DFT results

compound; system; theory; remark; ¹⁷O QCC (C_Q) [MHz]; quadrupolar asymmetry parameter ηQ
InGaZnO4 quenched into the amorphous state at 270 K ps⁻¹; O atom (bonded to 2 In and 1 Ga at 1.84 to 2.20 Å), pristine structure from quench run 1; r²SCAN; "such values missed their lab check; a learned potential made the glass; the sign means little, as η is near 1"; 5.85; 0.91